rev-vdW-DF2 run on ordered ZnS₀.₅Te₀.₅ (P4̄m2), -1.5% biaxial strain parallel to (110) finished: mean electron effective mass = 0.10 m_e
DFT-PBEsol run on Cs₂NiO₂ (I4/mmm), -0.8% biaxial strain parallel to (001) finished: mean electron effective mass = 3.81 m_e
DFT-PBE run on KLaTi₂O₆ (P4/mmm), (100)-plane biaxial strain: +3%, cell clamped out of plane (remark: doubtful) finished: mean electron effective mass = 0.60 m_e
mBJ run on SrGa₂O₄ (Cc) finished: mean electron effective mass = 0.47 m_e
DFT-PBE run on ordered Sn₀.₁₂₅Si₀.₈₇₅C (R3m) (remark: doubtful: the gap is so narrow that the bands may be inverted) finished: mean electron effective mass = 0.31 m_e
LAK run on MgSnO₂ (P2₁/m), ε_[010] = -1%, uniaxial finished: mean electron effective mass = 0.66 m_e
rVV10 run on GeBi₃SbTe₇ (P3m1) finished: mean electron effective mass = 0.12 m_e
PBE+D3 run on norsethite BaMgC₂O₆ (R3̄m), +1.5% biaxial strain parallel to (101̄0) finished: mean electron effective mass = 0.98 m_e
DFT-r2SCAN run on CsNaF2 (R-3m), +1% biaxial strain in the (0001) plane finished: mean electron effective mass = 0.45 m_e
DFT-PBE run on ordered Ga₀.₅Al₀.₅N (P3m1), -1% biaxial strain parallel to (0001) finished: mean electron effective mass = 0.26 m_e
DFT-PBEsol run on ScGaAlN₃ (I4mm) (remark: doubtful) finished: mean electron effective mass = 0.24 m_e
DFT-r2SCAN run on monoclinic LaTaO₄, ε_[010] = +0.5%, uniaxial (remark: doubtful) finished: mean electron effective mass = 0.98 m_e
DFT-PBEsol run on Y₄Sc₂InGaN₈ (Cm) finished: mean electron effective mass = 0.31 m_e
DFT-PBE run on InGa₆YN₈ (P4̄2m) finished: mean electron effective mass = 0.14 m_e
DFT (LDA) run on Ga2AlPAs2 (P3m1), +0.75% biaxial strain in the (11-20) plane finished: mean electron effective mass = 0.06 m_e
GFN1-xTB (tight binding) run on WSSe, sheet, +3.2% biaxial strain in its plane finished: mean electron effective mass = 0.39 m_e
DFT-PBE run on KScF₄ (I4̄m2) finished: mean electron effective mass = 2.39 m_e
DFT-PBEsol run on Cd₃SeTe₂ (Imm2), (001)-plane biaxial strain: +2.25%, cell clamped out of plane finished: mean electron effective mass = 0.04 m_e
DFT-r2SCAN run on BVO₄ (I4̄), at a pressure of 4 GPa finished: mean electron effective mass = 2.98 m_e
DFT-PBEsol run on BaPbHf₂O₆ (P4/mmm), (001)-plane biaxial strain: +1.6%, cell clamped out of plane finished: mean electron effective mass = 0.43 m_e
DFT-PBEsol run on KAgO (I4/mmm), +4.5% shear, axes [110] and [001] finished: mean electron effective mass = 0.55 m_e
DFT-PBEsol run on RbNa5S6 (Amm2), -1.5% biaxial strain in the (010) plane finished: mean electron effective mass = 0.32 m_e
DFT-PBE run on LaBiAl₂O₆ (R32) finished: mean electron effective mass = 0.33 m_e
PBE+D3(BJ) run on ZnSnO₃ (R3c) finished: mean electron effective mass = 0.18 m_e
DFT-r2SCAN run on HfSiO4 (Imm2) finished: mean electron effective mass = 0.65 m_e
GLLB-SC run on SrC2N2Te2 (C2/c) finished: mean electron effective mass = 1.11 m_e
DFT-PBE run on natisite-type Li₂TiSiO₅, -0.75% biaxial strain parallel to (001) finished: mean electron effective mass = 2.18 m_e
rev-vdW-DF2 run on ordered Sn₀.₅Ge₀.₅C (Cm), +1% biaxial strain parallel to (001) finished: mean electron effective mass = 0.22 m_e
DFT-PBE run on InAl₂N₃ (Cmc2₁), -2% biaxial strain parallel to (001) finished: mean electron effective mass = 0.25 m_e
PBE+D3(BJ) run on GaB₅N₃P₃ (Amm2) finished: mean electron effective mass = 0.18 m_e
optB88-vdW run on wurtzite MgTe (P6₃mc) finished: mean electron effective mass = 0.17 m_e
PBE+D3(BJ) run on Hf₃ZrS₅Se₃ (Cm), -0.5% biaxial strain parallel to (100) (remark: doubtful) finished: mean electron effective mass = 0.48 m_e